rev-vdW-DF2 run on Al(N(CH3)2)3 adsorbed on Al-terminated θ-CuAl2(001) precovered with 2.2 dmap per nm², 1.83 nm² cell, dmap: 1-dimethylamino-2-propoxide (remark: the layer rearranges into a higher form than its reference, and a lower one may exist) finished: work function change upon adsorption, ΔΦ = 0.20 eV, highest harmonic vibrational frequency of the adsorbate = 3069 1/cm
rev-vdW-DF2 run on CH3CH(CH2)CH3 adsorbed on Al-terminated γ-TiAl(110) precovered with 4.4 Al(CH3) per nm², surface cell area 1.37 nm² finished: work function change upon adsorption, ΔΦ = 0.06 eV, highest harmonic vibrational frequency of the adsorbate = 2999 1/cm